DFT results

Within r2SCAN+rVV10, SnBi3Sb6 in R3m (wavelength: 633, thickness: 10) is found to have a CIELAB yellow-blue coordinate b* of -2, a CIELAB chroma C*_ab of 3, a planar-surface α_s of 30 %, a T_vis (daylight, 10 nm thick film) of 8 %, a photon-energy span of the hyperbolic band of 0.00 eV and a reflectance contrast between polarisations at 633 nm of 4 points.

YSc₂N in #194 was studied in r2SCAN meta-GGA, where its K_0 equals 77 GPa.

MgRuB₄ in #55 was studied in r2SCAN+rVV10, where its atomic volume equals 9.3 A^3/atom.

Within r2SCAN meta-GGA, NaSrS in P4/nmm is found to have a reflectance contrast between polarisations at 633 nm of 40 points and an a* − b* of 5.0.

Within Boltzmann equation in r2SCAN+U, Cs₂CuVO₄ in #12 (temperature: 300) is found to have an average frequency-normalised phonon broadening at 300 K from r2SCAN+U Boltzmann transport calculations of 8.50 %.

GeSiF₆ in #15 was studied in r2SCAN+rVV10, where its E_f equals -2.94 eV atom⁻¹.

Within r2SCAN+rVV10, BaSr₃SnSeS₄ in #1 is found to have an atomic volume of 28.7 A^3/atom.

LaBiTe₅ in #63 was studied in r2SCAN+D4, where its net magnetic moment μ equals 0.00 Bohr magnetons per atom.

Within HSE06 hybrid DFT, InGaO₃ in #148 is found to have a theoretical bandgap of 3.42 eV. When InGaO3 (β-Ga2O3 type, C2/m) is measured, the band gap is 3.3 eV (approximate).

ZnSc₂O₄ in #227 was studied in r2SCAN meta-GGA, where its K_0 equals 165 GPa.

BeIn₂GeN₄ in #82 was studied in r2SCAN+rVV10, where its atomic volume equals 11.9 A^3/atom.

scheelite-type KReO₄ was studied in r2SCAN+rVV10, where its net magnetic moment μ equals 0.00 Bohr magnetons per atom.

Within r2SCAN meta-GGA, Li₅CuBi₂ in #115 is found to have a modulus of rigidity (G) of 25 GPa and a Young's modulus (Y) of 60 GPa.

Within r2SCAN meta-GGA, HgTi₂O₅ (11̄1) in #2 is found to have a specific surface energy of 0.67 J m⁻².

BaCu₆O₄ in #14 (temperature: 300) was studied in Boltzmann equation in PET-MAD, on a structure that the potential relaxed and DFT didn't, where its direction-averaged lattice thermal conductivity at 300 K from the phonon BTE with a machine-learning interatomic potential equals 0.84 W/(m·K), its lattice thermal conductivity along the most conductive direction at 300 K from the Boltzmann transport equation with a machine-learned potential equals 0.98 W/(m·K), its phonon thermal conductivity κ_ph in the direction where it is lowest, from the Boltzmann equation with an ML potential at 300 K equals 0.76 W/(m·K), its MLIP-BTE average κ_lat at 300 K with no isotope scattering equals 0.84 W/(m·K), its mean relative phonon linewidth at 300 K (BTE, machine-learning potential) equals 3.58 % and its off-diagonal fraction κ_OD/κ_L at 300 K (phonon Boltzmann transport, MLFF) equals 38.95 %.

Zn₂SiS₂ (001) in #8 was studied in r2SCAN meta-GGA (remark: may be polar), where its specific surface energy equals 0.93 J m⁻².

Within PBE0, ZnHfF₆ in #225 is found to have a theoretical E_g (direct) of 9.88 eV, a crystal density of 4.53 g cm⁻³ and an energy above the lowest-energy combination of other phases of -31 meV per atom.

Within r2SCAN meta-GGA, 2H-MoTe₂ is found to have a crystal density of 7.20 g cm⁻³, an energy above the lowest-energy combination of other phases of -68 meV per atom and a cohesive energy of 3.69 eV atom⁻¹. When it is measured, the density is 7.7 g/cm³ and the cohesive energy is 4.05 eV per atom (heats of formation).

Within r2SCAN meta-GGA, HgAl₂GeSb₄ in #121 is found to have an atomic volume of 30.4 A^3/atom.

ScInSe3 in Fddd was studied in HSE06 hybrid DFT, where its theoretical E_g (direct) equals 1.58 eV, its theoretical band gap including spin-orbit coupling equals 1.54 eV, its crystal density equals 5.18 g cm⁻³ and its energy above the lowest-energy combination of other phases equals 71 meV per atom.

rock-salt HfN was studied in r2SCAN meta-GGA, where its minimum plasma frequency over polarization directions equals 9.33 eV, its ratio of the second-largest to the largest principal plasma energy equals 1, its planar-surface α_s equals 8 %, its T_vis (daylight, 10 nm thick film) equals 59 %, its LSPR quality factor −ε′/ε″ (λ = 633 nm) equals 10.89 and its optical reflectance for 633 nm light equals 96 %.

Within r2SCAN meta-GGA, Mg₃Al₂Si₆O₁₈ in #66 is found to have a K_0 of 137 GPa.

Within Meep, on r2SCAN with the gap of HSE06, Zr₂CoNiGeSb in #24 is found to have a wire-grid extinction ratio (ER) at λ = 365 nm of 46.6 dB and an optical transmission through the wire-grid polarizer (WGP) at 365 nm of 60 %.

Within r2SCAN meta-GGA, CrRu in #51 is found to have a site magnetic moment (max.) of 2.38 Bohr magnetons, a saturation magnetic polarisation J_s of 0.00 T, a magnitude of the spin polarization at the Fermi level of 0.00 % and an energy gain of the FM state over the most stable alternative spin configuration of -28 meV per magnetic atom.